When gaseous TeH(hmds) (name: (bis(trimethylsilyl)amido)hydridotellurium) is calculated with ωB97X-D3(BJ), the net atomic charge of tellurium in the Hirshfeld scheme is 0.19 e, the Hirshfeld charge of the lone H atom attached to the central Te atom is -0.01 e and the q_Hirsh(N(SiMe₃)₂) is -0.17 e.